{"compound": "dissociation of adsorbed BH2F into adsorbed BH2 and F on Mo(111)", "method": "harmonic transition-state theory on RPBE//rev-vdW-DF2", "log10 of the forward rate constant in s⁻¹ (200 °C)": 12.5, "log10 of the forward rate constant in s⁻¹ (300 °C)": 12.6, "log10 of the forward rate constant in s⁻¹ (400 °C)": 12.7, "log10 of the backward rate constant in s⁻¹ (300 °C, per site at unit coverages)": 4.5, "log10 of the reaction probability per collision from the gas (300 °C)": 0.0}